Simulation summary

r²SCAN+SOC gives a neutral Ta self-interstitial in TaCs2Br6 (No. 225) (relative to the pure elements, supercell of 36 atoms) a formation energy E_f of 2.85 eV.
BLYP gives neutral Ge on the Ru site in NiRuCa2Ge2 (No. 115) (relative to the pure elements, supercell of 24 atoms) (remark: doubtful: it includes the strain energy of another functional's geometry) a formation energy E_f of 1.09 eV.
optB88-vdW predicts that a neutral missing Ti atom in Ir2TiCaGe (No. 119) (relative to the pure elements, supercell of 25 atoms) (remark: doubtful: it includes the strain energy of another functional's geometry) has a formation energy E_f of 2.40 eV.
DFT (PBEsol) gives a neutral missing Ti atom (site 3 of 4) in Cu5RuTi6 (No. 8) (relative to the pure elements, supercell of 36 atoms) a formation energy E_f of 3.17 eV.
MACE-MPA-0 (machine-learned potential) gives a neutral missing Pd atom (next to 10 Pd and 2 Pt) in Pd8Pt (No. 139) (Pd-rich environment, 27 atoms per supercell) a formation energy E_f of 1.23 eV.
SevenNet-0 (machine-learned potential) predicts that a neutral Ba interstitial in K2BaTa3O9 (P-3m1) (30-atom cell, from the pure elements) has a formation energy E_f of 4.86 eV.
MACE-MPA-0 (machine-learned potential) gives a neutral missing N atom (site 1 of 2) in Al2Hf8C3N3 (No. 164) (relative to the pure elements, supercell of 48 atoms) a formation energy E_f of 3.27 eV.
DFT (PBEsol) predicts that a neutral Se self-interstitial in Ni3GeSe4 (No. 121) (relative to the pure elements, supercell of 32 atoms) (remark: doubtful: the cells may differ in a second way, such as a distortion that only some of them made, so their differences needn't come from the stated change) has a formation energy E_f of 0.44 eV.